Calculated properties

Q: What does ωB97M-V/SMD//B3LYP-D4 with 12 explicit outer waters and a learned potential's vibrations give for the aqueous conversion of [Ce(C2H5NO2)2(OH)2(H2O)4]²⁺ (dodecahedral, singlet, ligand bound by 2 carboxyl O, protonated at amine N ×2) to [CeO(C2H5NO2)2(H2O)3]²⁺ (octahedral, singlet, ligand bound by 2 carboxyl O, protonated at amine N ×2) (balanced by liquid water; ligand, in any protonation state: glycinate) (remark: not checked against measurements; unsure by about 10 kJ/mol)?
A: The standard free energy change ΔG° at 25 °C is 5.0 kJ mol⁻¹.

Q: What does one-shot HSE06 on r²SCAN+rVV10 orbitals and geometries give for a freestanding (001)-oriented antipolar Pbca ZrO2 thin film with a thickness of 6 cation layers (Miller indices referred to a 10.1 × 5.3 × 5.1 Å cell, under +3% biaxial strain, clean surfaces) (remark: not checked against measurements; it may have no barrier to the lower form; only metastable)?
A: The surface energy σ (mean of both faces, relative to the equally strained crystal) is 1.35 J/m² and the energy above the unstrained bulk P21/c phase is 547.7 meV per cation.

Task: estimate the PBE0-D3(BJ) on r²SCAN+rVV10 geometries result for the reaction Si-O + NH3 → Si-NH2 + H-O of one molecule with one Si-O bond in CaMgSi2O6 in non-crystalline form (breaking one 1.7 Å bond, chosen for its low saddle-point energy, between an attacked Si with 5 O ligands and a leaving O linking 2 Si at an angle of 126°) (remark: barely checked against measurements; a learned potential made the glass; other bonds change too; probably about 0.2 eV too low, to judge by coupled cluster on molecules; the search is unsure in glasses with a metal).
Answer: energy of the transition state with respect to the separated reactants (free molecule and glass) 1.06 eV

Q: What does HSE06 give for a defect pair of interstitial sodium and a substitutional hafnium impurity at the silicon site in α-quartz O2Si (P3_221) (μ_tot(q = +1) = 0 μB, μ_tot(q = 0) = 1 μB) (remark: one charge is never the lowest (negative U); such values missed their lab check)?
A: The Franck–Condon shift d_FC in charge state +1, from the geometry of charge state 0 is 1.61 eV, the Huang–Rhys factor in charge state +1, starting from the geometry of charge state 0 is 58, the effective phonon energy ħΩ in charge state +1, along the +1/0 configuration coordinate is 23 meV, the effective phonon energy ħΩ in charge state 0, along the +1/0 configuration coordinate is 26 meV and the PL FWHM (0 K, hole capture, initial charge 0) is 0.62 eV.

Task: estimate the HSE06 result for a substitutional technetium impurity at the aluminum site in wurtzite AlN (P6_3mc) (μ_tot(q = -1) = 5 μB, μ_tot(q = -2) = 4 μB).
Answer: ΔQ (-1/-2) 2.84 amu^½ Å and largest atomic displacement between the -1 and -2 charge states 0.26 Å

Q: What does r²SCAN with half a core hole give for an O atom (neighbours Ga at 1.86 Å (which has 4 O), Zn at 1.96 Å (5 O), In at 2.22 Å (6 O), In at 2.30 Å (5 O); 1.55 Å from the defect) at an O vacancy (charge +2; the missing O was bonded to 3 In and 1 Zn; nearest metals In at 1.8 Å, Zn at 2.2 Å, In at 2.4 Å, In at 2.6 Å and Zn at 3.3 Å) in amorphous InGaZnO4 (cooled at 270 K/ps) (1 eV broadening, energy scale calibrated to ZnO's measured peak) (remark: such values missed their lab check; a learned potential made the glass; includes a lasting rearrangement of the glass)?
A: The X-ray absorption onset E_onset at the O K edge (0.25 Mb criterion) is 532.06 eV, the O K-edge XAS centroid (528–548 eV) is 538.78 eV, the oxygen K-edge absorption peak energy (1st of 2 peaks) is 534.8 eV and the O K-edge absorption peak energy (2nd of 2 peaks) is 543.1 eV.

Task: estimate the ωB97M-V/SMD//B3LYP-D4 with no outer waters result for aqueous [Sn(C2HO4)(H2O)3]⁺ (roughly square pyramidal, singlet, ligand bound by 2 carboxyl O, protonated at carboxyl O; ligand, in any protonation state: oxalate).
Answer: lowest tin–carboxyl oxygen Wiberg bond order 0.26, highest Wiberg bond index for coordination of the ligand's carboxyl oxygen to tin 0.33, smallest WBI between Sn and a coordinated water molecule 0.24 and greatest Sn–O_w Wiberg index among the water ligands 0.26

Task: estimate the r²SCAN result for interstitial B at the coincidence interface of tetragonal WSi2(110) with Si-terminated 3C-SiC(111) (most stable interstitial site, one solute atom per 0.71 nm², matched at 4:9 surface cells, rotated by 0.2°, SiC strained by -1.7% and -2.5%) (remark: not checked against measurements; an idealized interface, with no sites tried inside the SiC).
Answer: segregation energy referenced to an interstitial site in bulk WSi2 (negative values favor segregation) -2.25 eV

Q: What does LAK on r²SCAN geometries give for a Ga atom (bonded to 5 O; 3.10 Å from the defect) at interstitial H (charge -1; as a hydroxyl; nearest metals Ga at 2.4 Å, In at 2.8 Å, Ga at 2.9 Å, Ga at 3.1 Å and Ga at 3.4 Å) in amorphous oxide of In and Ga in the atomic ratio 1:2 (remark: such values missed their lab check; a learned potential made the glass; metals trap two of the electrons, and in HSE06 such forms are almost never as stable as charge +1)?
A: The C_Q (e²qQ/h) of ⁷¹Ga is 15.9 MHz.

Task: estimate the LAK on r²SCAN geometries result for an O atom (neighbours Zn at 1.96 Å (which has 5 O), In at 2.04 Å (5 O), In at 2.06 Å (6 O); 3.15 Å from the defect) at an O vacancy holding one H (charge -1; as H on metal; the missing O was bonded to 3 In; nearest metals In at 1.4 Å, In at 2.2 Å, In at 2.6 Å, In at 3.6 Å and Ga at 3.8 Å) in In-Ga-Zn oxide (amorphous, 4:1:1 metal atomic ratio) (remark: such values missed their lab check; a learned potential made the glass; metals trap two of the electrons, and in HSE06 such forms are almost never as stable as charge +1; includes a lasting rearrangement of the glass).
Answer: NQCC C_Q for ¹⁷O 5.04 MHz and asymmetry parameter η of the electric field gradient tensor 0.28

Task: estimate the HSE06 ΔSCF on r²SCAN geometries result for an In atom (neighbours O at 2.10, 2.11, 2.15 and 2.19 Å; H at 1.90 Å; nearest metal Zn at 3.22 Å; 1.9 Å from the defect) at an O vacancy holding two H (charge +2; as one H on metal and a hydroxyl; the missing O was bonded to 3 In and 1 Zn; nearest metals In at 2.2 Å, In at 2.4 Å, Zn at 2.5 Å, In at 3.1 Å and In at 3.2 Å) in In-Ga-Zn oxide (amorphous, 1:3:6 metal atomic ratio) (remark: not checked against measurements; a learned potential made the glass; without the cell's charged background, about 0.2 eV higher per unit of positive charge).
Answer: indium 3d core-level binding energy minus its mean value in the film without defects 0.40 eV

Task: estimate the HISS result for O-site Cl in amorphous Ga-Zn mixed oxide ([Ga]:[Zn] = 1:2) (O site, first coordination shell in the undefected structure: 2 Ga (1.86, 1.88 Å) + 1 Zn (1.96 Å)) (remark: a learned potential made the glass; not checked against measurements; one site in one model; includes a lasting rearrangement of the glass).
Answer: Fermi level, counted upwards from the conduction band minimum, at which the ion takes two electrons and parts into a neutral O vacancy and a distant ion (charge +1) -0.33 eV

Task: estimate the HSE06 result for a defect pair of a substitutional tungsten impurity at the hafnium site and a substitutional lanthanum impurity at the hafnium site in HfO4Zr (Pc) (polar orthorhombic phase, Hf and Zr in alternate (001) planes, charge -2, spin 3/2, about C1 symmetry, nucleus: W with 6 O at 2.07 to 2.19 Å, part of the defect and with the most spin).
Answer: local spin population from Voronoi analysis 2.195 electrons, s contribution to the site's PAW-sphere spin magnetisation 0.125 electrons, spin-up minus spin-down p occupation in the atom's PAW sphere 0.005 electrons, d-orbital spin population in the atom's PAW sphere 2.036 electrons and f-electron spin density integrated over the atomic PAW sphere 0.002 electrons

Task: estimate the r²SCAN+rVV10 result for a surface W atom (bonded to H and 10 W, and to C of the adsorbate; level with the adsorbate-free surface's top heavy atom; one of 4 alike) beside the adsorbed product of the step ZnEt* → Zn* + Et* (earlier: ZnEt2 dissociates at its bond to Et) on clean W(110) (coverage 0.88 × 10¹⁴ cm⁻²) (remark: the product may have lower forms).
Answer: bond length d(W-H) 2.15 Å, min. W-W bond distance 2.68 Å, maximum W–W bond length 3.17 Å and W–C(ads) bond length 2.45 Å

Q: What does HSE06 give for a defect pair of interstitial lithium and a substitutional strontium impurity at the hafnium site in monoclinic HfO2 (charge 0, spin 1/2, about C1 symmetry, nucleus: Li with 4 O at 1.83 to 2.01 Å and 3 Hf at 2.57 to 2.76 Å, part of the defect, 2.79 Å from the atom with the most spin) (remark: this charge is never the stable one)?
A: The ⁷Li Fermi contact coupling A_iso is -1.86 MHz, the ⁷Li dipolar hyperfine coupling T (A∥ = a_iso + 2T) is 1.64 MHz, the ⁷Li quadrupole coupling constant (QCC) is -0.25 MHz, the η_Q is 0.84, the local spin population from Voronoi analysis is -0.004 electrons and the spin-up minus spin-down p occupation in the atom's PAW sphere is -0.001 electrons.

Q: What does HSE06 on r²SCAN geometries give for a Ga atom (bonded to 4 O at 1.82 to 1.93 Å) in amorphous oxide of Ga and Zn in the atomic ratio 1:5 (quenched sample no. 6, free of defects) (remark: such values missed their lab check; a learned potential made the glass)?
A: The C_Q (e²qQ/h) of ⁷¹Ga is 18.3 MHz.

Task: estimate the HSE06 on r²SCAN geometries result for an added Ru atom in a-SrTiO3 (charge +1, Fermi level at the gap centre, ⟨lowest-energy site⟩ averaged over the simulation cells) (remark: not checked against measurements; a learned potential made the glass).
Answer: incorporation energy relative to an isolated Ru atom -3.77 eV

Q: What does HSE06 give for a defect pair of a substitutional titanium impurity at the silicon site and a silicon-on-carbon antisite defect in 4H-CSi (4H polytype, charge +3, spin 1/2, on the quasi-cubic site of C and the quasi-cubic site of Si, about Cs symmetry, nucleus: Si with 3 C at 1.87 to 1.91 Å, 2.65 Å from the atom with the most spin, mean of 2 alike) (remark: the ground state is unsure; the isotropic part lacks core polarization)?
A: The weakest principal silicon-29 hyperfine coupling is -24.2 MHz, the median-magnitude eigenvalue of A(²⁹Si) is -26.2 MHz and the largest-magnitude principal value of the ²⁹Si hyperfine tensor is -65.6 MHz.

Task: estimate the optB88-vdW//rev-vdW-DF2 result for the elementary step N2* → 2 N* on RuAl(110) with mixed Al/Ru termination (remark: not checked against measurements).
Answer: ΔE_rxn (species adsorbed separately) -0.81 eV

Task: estimate the rev-vdW-DF2 result for O2* → 2 O* on acac-precovered Rh(211) (1.7 acac/nm²) (1.78 nm² cell, acac: acetylacetonate) (remark: this method missed its lab check on clean surfaces' barriers; the clean surface's value is doubtful; the clean surface's cell may differ in width).
Answer: coverage-induced shift of the transition-state energy from its clean-surface value, both relative to the gas phase -0.10 eV

Task: estimate the DD-r²SCAN result for B on Be's site next to F on O's site in wurtzite BeO (P63mc) (in its lowest form at each charge) (remark: not checked against measurements).
Answer: relaxation volume ΔV_rel of the 0 charge state 5.1 Å3, formation energy sensitivity to equibiaxial tensile strain in the (001) plane for the defect with charge 0, ∂E_form/∂ε -138 meV/%, rate of change of the formation energy with uniaxial-stress tensile strain along [100], q = 0, lowest value over orientations -139 meV/% and strain sensitivity of the defect formation energy under [100] uniaxial tensile stress, signed maximum over orientations (q = 0) 48 meV/%

Task: estimate the r²SCAN result for migration of the boron interstitial in CTa2 (P-3m1) (highest TS for 3D diffusion, B coordination: 6 Ta + 1 C, off-lattice host C).
Answer: Bader charge on B -1.82 e and Bader atomic volume of boron 11.8 Å3

Q: What does r²SCAN ΔSCF on HSE06+D3(BJ) geometries give for an S atom (bonded to 3 W at 2.36 to 2.37 Å; 3.2 Å from the defect's centre; 1.4 Å into the monolayer WS2 from the other interface) at an S vacancy (charge 0; 1.5 Å into the monolayer WS2 from the interface) in a stack of a-HfO2 on monolayer WS2 (remark: atoms' shifts narrowly missed their lab check; one small model of the interface)?
A: The S 2p BE shift with respect to the mean line of pristine 1L WS2 is -0.18 eV.

Task: estimate the r²SCAN+rVV10 result for one V atom on a free-standing h-BN sheet, one layer thick, with a 21.8° grain boundary built from 5-7 dislocation cores with N-N bonds (remark: not checked against measurements).
Answer: permeation barrier across the sheet, referenced to the lowest-energy site 2.81 eV

Task: estimate the HSE06 on r²SCAN geometries result for a Ga atom (bonded to 5 O; 3.25 Å from the defect) at interstitial H (charge -1; as H on metal; nearest metals Ga at 1.6 Å, Ga at 1.8 Å, Zn at 2.8 Å, Ga at 3.1 Å and In at 3.2 Å) in In-Ga-Zn oxide (amorphous, 1:4:1 metal atomic ratio) (remark: such values missed their lab check; a learned potential made the glass; usually not the lowest form at this charge).
Answer: C_Q (e²qQ/h) of ⁷¹Ga 18.0 MHz

Q: What does rev-vdW-DF2//r²SCAN+rVV10 give for the reaction 1/2 I2(g) → I(surface) on I-covered Au(100) at a coverage of 8.9 I atoms/nm², starting from the clean surface (periodic surface cell, 1.34 nm² in area) (remark: r2SCAN+rVV10 missed its lab check; a rebuilt layer, which a real surface needn't reach)?
A: The mean reaction energy between zero coverage and this coverage is -0.84 eV and the mean ΔE_rxn from 5.9 nm⁻² up to this coverage is -0.11 eV.

Task: estimate the PBEsol ΔSCF on HSE06 geometries result for an added S atom (bonded to 2 Si at 2.10 to 2.12 Å with an angle of 95°; 4.0 Å into the amorphous Si4O5N2 from the interface) at an N dangling bond (backed by two Si) with S in place of the N (charge 0; 4.0 Å into the amorphous Si4O5N2 from the interface) in a stack of Si4O5N2 film on the Si(001) substrate (remark: atoms' shifts narrowly missed their lab check; one small model of the interface).
Answer: S 2p3/2 peak position in binding energy (zero at the Si VBM, one-point experimental calibration) 162.32 eV

Task: estimate the HSE06-D3(BJ)//r²SCAN+rVV10 result for the reaction N-H* + BEt3 → N-BEt2* + C2H6 (first ligand exchange) on β-Si3N4(0001) with 6.0 NH2 and 6.0 NH per nm² (1.50 nm² cell) (remark: not checked against measurements).
Answer: E(pre-reaction complex) − E(surface) − E(gas-phase reactant) -1.05 eV, net energy change from isolated reactants to isolated products -1.57 eV, net energy change for adsorption plus surface reaction, starting from separated reactants and excluding product desorption -1.80 eV and volatile by-product desorption energy 0.23 eV

Task: estimate the B2GP-PLYP-D3(BJ)//ωB97X-D3(BJ) result for the gas-phase dissociation Nb(O)Et3 → NbEt3 + O (remark: not checked against measurements).
Answer: dissociation energy at 0 K 8.11 eV

Q: What does ωB97M-V//r²SCAN+rVV10 give for Si(OEt)4 adsorbed on hydroxylated bixbyite In2O3(111), with 3.4 bridging OH per nm² (coverage 0.56 per nm², intact) (remark: not checked against measurements)?
A: The binding energy to the surface (negative if bound) is -2.08 eV.

Task: estimate the HSE06 result for HfO2 (polar orthorhombic, No. 29) doped with Ba and W on 6.25% and 6.25% of the cation sites respectively (zero external stress, one Hf28Ba2W2O64 SQS supercell, one domain, index 1 for the long axis and 3 for the polar axis, pointing along P relative to fluorite) (remark: not checked against measurements).
Answer: piezoelectric tensor component e33 -2.26 C/m2, piezoelectric tensor component e31 -4.01 C/m2, piezoelectric tensor component e32 -1.90 C/m2, piezoelectric tensor component e15 -0.62 C/m2 and piezoelectric tensor component e24 0.38 C/m2

Task: estimate the r²SCAN result for the rearranged defect originating from N_Al in Al3Li (Pm-3m) (remark: not checked against measurements; a host atom left its site as it relaxed; may not be converged with the cell's size).
Answer: formation energy above that of the most favorable N site, at the Al-rich extreme where the formation energy of a native defect falls to zero 0.76 eV, formation energy above that of the most favorable N site, at the Li-rich extreme where the formation energy of a native defect falls to zero 0.63 eV and formation energy relative to the most stable N site, at the midpoint of the chemical potential range 0.69 eV